We ran HSE06 on ScZrTaO6 in P-31c (remark: doubtful: it includes the strain energy of another functional's geometry) and found that its formation energy is -3.35 eV per atom. When Hf3Pt2NiGe3 in P3m1 is calculated with HSEsol+SOC, the calculated smallest direct gap is 1.643 eV and the hole mass (harmonic mean over directions) is 0.410 m_e. When stibnite Sb₂S₃ in No. 62 is calculated with rev-vdW-DF2, the formation energy is -0.39 eV per atom. Measurements on it find a formation enthalpy of -141.8 kJ/mol (298 K). We ran HSE12s on Y₃TaO₇ in No. 63 and found that its calculated smallest direct gap is 5.469 eV. We ran HSE06 on SrMgS₂O₈ in No. 148 and found that its calculated band gap is 8.27 eV. We ran HSE06 on BaSr₂AlO₄F in No. 140 (-2.4% biaxial strain in the (110) plane) and found that its calculated band gap is 6.07 eV. When YPd₅Se in No. 123 (+1.5% uniaxial strain along [001]) is calculated with PET-OMAD-S (machine-learned potential), the volume is 16.9 Å³ per atom. When SnTe3 in P4/mmm is calculated with revTPSS, the volume is 31.8 Å³ per atom. When VBPO in P4/nmm is calculated with r2SCAN, the density is 3.608 g/cm³, the mean distance to the nearest neighbour is 2.025 Å, the lattice constant a is 3.485 Å, the lattice constant c is 8.239 Å and the mean distance from the P site to its 4 nearest neighbours is 2.071 Å. When HgCN₂ in No. 166 is calculated with RPA@r2SCAN, the formation energy is 0.62 eV per atom. Experiment gives HgCN2 (phase not stated) a formation enthalpy of 276 kJ/mol, or 0.715 eV/atom (298 K). We ran HSEsol on 2H-CuAlO₂ (+0.5% biaxial strain in the (10-10) plane) and found that its calculated band gap is 3.39 eV. When Pb₂TaO₄ in No. 139 is calculated with MACE-MPA-0 (machine-learned potential), the formation energy is -1.93 eV per atom.